Simulation summary

Formula; Space group; Case; Theory; Result
triclinic MgGa3SnP5; P1; -; DFT-r2SCAN; atomic volume 22.0 Å³ per atom
Pd3Pt3Pb2Si; P-62m; (10-10) surface, slab: large; learned potential, on a structure that it relaxed and DFT didn't; "E_ads(O) from an ML potential on its own relaxed geometry without DFT relaxation 1.82 eV; adsorption energy of OH predicted by a machine-learned interatomic potential on its own optimized structure, with no DFT optimization 0.46 eV; MLIP-predicted ΔE_O* − ΔE_OH* on a structure relaxed with the MLIP only 1.36 eV"